We ran HSE06@PBE on a freestanding sheet of PbPS3 and found that its calculated band gap is 2.9 eV.
We ran HSEsol on TiSiN2O [Cc] (+1% uniaxial strain along [001], other dimensions held) and found that its calculated band gap is 3.7 eV.
When MoTiS4 [P-6m2] (-0.75% uniaxial strain along [1-100]) is calculated with LDA, the calculated band gap is 0.0 eV.
In experiments on Al0.25Ga0.75N (alloy, amorphous), the optical gap is 4.1 eV (film, from transmission cutoff near 300 nm, UV-visible transmission). We ran HSE06@PBE on Ga3AlN4 [P3m1] (+1% biaxial strain in the (0001) plane, other dimensions held) and found that its calculated band gap is 3.7 eV.